First-principles data

compound	symmetry	case	method	density of electronic states g(E) within roughly 0.4 eV on either side of the Fermi level [states/eV per atom]
Ba4Mg2In2Si3Ge	Fmm2	-0.5% uniaxial strain along [001]	optB88-vdW	0.455